Computed values

1. hexagonal SnSiC2 (P6_3mc), -2.4% biaxial strain in the (0001) plane: GGA-PBE a 3.261 angstrom, c-axis lattice parameter 11.12 angstrom, theoretical density 5.538 g/cm^3, mean distance to the closest neighbouring atom 1.945 angstrom, shortest bond length from Si to its first coordination sphere 1.859 angstrom, d_max from Si to its first coordination shell 1.973 angstrom
2. monoclinic PtCoNi2Ge2Si2 (Pm), -1.5% biaxial strain in the (010) plane: GGA-PBEsol a 5.202 angstrom, b-axis length 3.484 angstrom, c-axis lattice parameter 5.730 angstrom, theoretical density 9.159 g/cm^3, mean distance to the closest neighbouring atom 2.305 angstrom, shortest bond length from Ni to its first coordination sphere 2.264 angstrom
3. trigonal InAlN2 (P3m1): GGA-PBE a 3.336 angstrom, c-axis lattice parameter 5.500 angstrom, theoretical density 5.318 g/cm^3, mean distance to the closest neighbouring atom 1.967 angstrom
4. wurtzite MgS (P63mc), -1.6% biaxial strain in the (0001) plane: GGA-PBEsol a 3.961 angstrom, c-axis lattice parameter 6.529 angstrom, theoretical density 2.110 g/cm^3, mean distance to the closest neighbouring atom 2.429 angstrom, shortest bond length from S to its first coordination sphere 2.429 angstrom, d_max from S to its first coordination shell 2.446 angstrom; vs lab value: unstrained MgS (cubic, Fm-3m): density 2.68 g/cm³ (theoretical density)
5. orthorhombic Sn2GeSiO8 (Cmm2): GGA-PBE a 6.486 angstrom, b-axis length 6.502 angstrom, c-axis lattice parameter 6.068 angstrom, theoretical density 6.050 g/cm^3, mean distance to the closest neighbouring atom 1.891 angstrom
6. orthorhombic Ni3Fe (Pmmn), +2% biaxial strain in the (001) plane: GGA-PBE a 4.139 angstrom, b-axis length 5.126 angstrom, c-axis lattice parameter 4.282 angstrom, theoretical density 8.476 g/cm^3, mean distance to the closest neighbouring atom 2.488 angstrom, shortest bond length from Ni to its first coordination sphere 2.488 angstrom
7. orthorhombic La2PtAlSn2 (Imm2): GGA-PBE a 4.446 angstrom, b-axis length 4.447 angstrom, c-axis lattice parameter 16.32 angstrom, theoretical density 7.586 g/cm^3, mean distance to the closest neighbouring atom 2.882 angstrom, shortest bond length from Sn to its first coordination sphere 2.632 angstrom
8. HfTi3O8 (C2/m): GGA-PBEsol a 9.269 angstrom, b-axis length 6.028 angstrom, c-axis lattice parameter 4.654 angstrom, theoretical density 5.748 g/cm^3, mean distance to the closest neighbouring atom 1.958 angstrom, β angle of the conventional unit cell 90.38 °